DFT results

reaction ReO3(NH2)(g) + e⁻ → ReO3(g) + NH2⁻(g) / CCSD(T)//ωB97X-D3(BJ) (remark: not checked against measurements; some of this molecule's thresholds have a large triples correction) / thermochemical onset at 0 K: 3.22 eV